Simulation summary

| Formula | Space group | Case | Method | Result |
|---|---|---|---|---|
| HfZr2Cu intermetallic | P4/mmm, tetragonal | under biaxial strain of +0.8% in the (001) plane | r2SCAN+SOC | DOS within ~0.2 eV of E_F 0.793 states/eV per atom; ⟨v_F⟩ 2.769 10⁵ m/s; strain energy 1.292 meV per atom; average in-plane stress (tensile positive) 1.043 GPa |
| ScRhCuAl intermetallic | F-43m, cubic | - | PBEsol | wavenumber of the lowest-lying optical phonon at the Brillouin zone centre (negative if imaginary) 121.4 cm⁻¹; λ_ep 0.431; electron mean free path λ (300 K) 5.369 nm |